When a shorted capacitor of polar (Pca21) HfO2 (001) between W(110) electrodes (8 cation planes thick, bcc W strained to fit the film, abrupt single-domain model, polarization counted from cubic fluorite, with 1/2 H added for each outermost cation at its top interface, polarized away from the top interface, planes counted from the interface that the polarization points away from) is calculated with r2SCAN+rVV10 (remark: not checked against measurements), the DOS at the Fermi level in cation layer 1 is 0.091 per eV per cation, the DOS at the Fermi level in cation layer 2 is 0.0054 per eV per cation, the DOS at the Fermi level in cation layer 3 is 0.00019 per eV per cation, the DOS at the Fermi level in cation layer 4 is 1.7e-05 per eV per cation, the DOS at the Fermi level in cation layer 5 is 5e-05 per eV per cation and the DOS at the Fermi level in cation layer 6 is 0.00066 per eV per cation.

We ran HSE06-D3(BJ)//r2SCAN+rVV10 on the reaction Fe* + 3 F* + Al(CH3)3(g) → Fe vacancy + FeF2(CH3)(g) + AlF(CH3)2(g) at a top Fe atom (originally bonded to 5 F) on FeF₃(011̄2), fivefold site (periodic surface cell, 1.33 nm² in area) (remark: r2SCAN+rVV10 missed its lab check on which materials etch) and found that its overall ΔE per removed atom is 3.48 eV.

We ran HSE on interstitial hydrogen near the Al₂O₃/Si(001) heterointerface (0.8 Å on the a-Al₂O₃ side of interface 2, the lower (001) face of Si, +1 state bonded to 1 O, -1 state bonded to 1 Si) (remark: one site in one model; one charge is only metastable; the defect moves or rebonds away from this site; this method missed its lab check; includes rebonding) and found that its charge transition level above the Si VBM for 0 → +1, at the fixed geometry of the initial charge state is -0.07 eV, its reorganization energy in the final charge state, q = 0 → +1 is 1.37 eV and its ΔQ (+1/0) is 4.0 amu^½ Å.

When HfO₂ (Pbcn, SG 60) with indium at 6.25% of cation sites, charge neutrality being kept by oxygen vacancies at 1.56% of oxygen sites (0% biaxial strain relative to the polar phase's (001) plane, lowest-energy orientation for this phase, one Hf₃₀In₂O₆₃ SQS cell) is calculated with HSE06 on r2SCAN+rVV10 geometries (remark: not checked against measurements), the E_HOMO − E_HOMO(polar Pca2_1 film), anion-aligned is -0.26 eV and the conduction band minimum relative to that of the polar Pca21 film (aligned at the anions) is -0.54 eV.

We ran binary-encounter-Bethe (BEB) theory on G0W0 levels//ωB97X-D3(BJ) on gaseous RuBr2(CO)4 (name: dibromotetracarbonylruthenium) (remark: not checked against measurements) and found that its σ_max (total electron-impact ionization) is 25.7 Å² and its electron energy at the ionization cross section maximum is 76 eV.

We ran HSE on N-on-O substitutional defect near the amorphous HfO₂/amorphous InGa₃Zn₂O₈ heterointerface (interface 1, depth 0.1 Å into a-InGa₃Zn₂O₈, CN(Hf) = 2, CN(In) = 1) (remark: one site in one model; the glass itself may hold the carrier; includes a wider rearrangement of the stack; not converged with the cell's size; this method missed its lab check; includes rebonding) and found that its ΔQ (+4/+3) is 23.7 amu^½ Å.

We ran G0W0@ωB97X-D3(BJ)//ωB97X-D3(BJ) on gaseous Ta(NH2)5 (name: pentaamidotantalum) (remark: not checked against measurements) and found that its binding energy of occupied level 1, counted from the highest, with levels of like energy grouped is 8.5 eV, its binding energy of occupied level 2, counted from the highest, with levels of like energy grouped is 9.3 eV, its binding energy of occupied level 3, counted from the highest, with levels of like energy grouped is 9.5 eV, its binding energy of occupied level 4, counted from the highest, with levels of like energy grouped is 9.8 eV, its binding energy of occupied level 5, counted from the highest, with levels of like energy grouped is 11.5 eV and its binding energy of occupied level 6, counted from the highest, with levels of like energy grouped is 12.6 eV.

When an N atom (bonded to 2 Al at 1.89 to 2.15 Å and 2 Ga at 1.94 to 1.96 Å; 3.2 Å from the defect's centre; 0.8 Å into the Al0.25Ga0.75N from the interface at the N face (000-1) of Al0.25Ga0.75N) at an N dangling bond (backed by three Al) (charge 0; spin moment 1 μB; 1.3 Å into the Al0.25Ga0.75N from the interface at the N face (000-1) of Al0.25Ga0.75N) in a stack of Al₂O₃/Al₀.₂₅Ga₀.₇₅N(0001) is calculated with r2SCAN ΔSCF on HSE06 geometries (remark: atoms' shifts narrowly missed their lab check; one small model of the interface; the glass has partly ordered; the mean of any spin-split line), the N 1s binding energy minus its average over interior sites of the Al₀.₂₅Ga₀.₇₅N without the defect is -0.39 eV.

When an O atom (neighbours Ga at 1.90 Å (which has 4 O), Ga at 1.94 Å (3 O), Zn at 2.09 Å (4 O), In at 2.12 Å (6 O); 2.84 Å from the defect) at an O vacancy holding one H (charge -1; as H on metal; the missing O was bonded to 1 In, 1 Ga and 1 Zn; nearest metals In at 1.7 Å, Ga at 1.8 Å, Ga at 2.7 Å, Ga at 3.1 Å and In at 3.7 Å) in amorphous In-Ga-Zn-O (In:Ga:Zn = 3:2:1) is calculated with HSE06 ΔSCF on r2SCAN geometries (remark: not checked against measurements; a learned potential made the glass; metals trap two of the electrons, and in HSE06 such forms are almost never as stable as charge +1; includes a lasting rearrangement of the glass; without the cell's charged background, about 0.2 eV higher per unit of positive charge), the O 1s core-level binding energy shift relative to the O average in the defect-free film is 0.77 eV.

When a Ga atom (bonded to 4 O; 3.13 Å from the defect) at an O vacancy with one H 3.8 Å away (charge -1; as H on metal; the missing O was bonded to 1 In, 1 Ga and 2 Zn; the metals nearest to the vacant site are Zn at 1.6 Å, In at 1.6 Å, Zn at 2.1 Å, Zn at 2.4 Å and Ga at 2.9 Å) in amorphous In-Ga-Zn-O (In:Ga:Zn = 1:1:4) is calculated with r²SCAN (remark: such values missed their lab check; a learned potential made the glass; it may ionize in a larger cell; metals trap two of the electrons, and in HSE06 such forms are almost never as stable as charge +1), the NQCC C_Q for Ga-71 is 7.7 MHz and the electric field gradient asymmetry parameter is 0.37.

We ran LAK on r2SCAN geometries on an O atom (bonded to 3 In and 1 Zn; to 2 In and 1 Zn without the defect; 3.65 Å from the defect) at an O vacancy (charge +2; the missing O was bonded to 3 In; nearest metals In at 2.2 Å, In at 2.4 Å, In at 2.7 Å, Zn at 2.9 Å and In at 3.4 Å) in amorphous indium-zinc oxide (5:1 In:Zn) (remark: such values missed their lab check; a learned potential made the glass) and found that its C_Q(¹⁷O) is 3.36 MHz.

When the H₂O* → OH* + H* step on the (111) facet of Ir precovered with 1.9 hfac per nm² (1.61 nm² cell, hfac: hexafluoroacetylacetonate) is calculated with harmonic transition-state theory on rev-vdW-DF2 (remark: this method missed its lab check on clean surfaces' barriers; the layer rearranges into a higher form than its reference, and a lower one may exist), the log10(k_f/s⁻¹) at 200 °C is 3.6, the log10(k_f/s⁻¹) at 300 °C is 5.2, the log10(k_f/s⁻¹) at 400 °C is 6.4 and the log10 of the site-normalized backward rate constant in s⁻¹ at unit coverages, 300 °C is 8.5.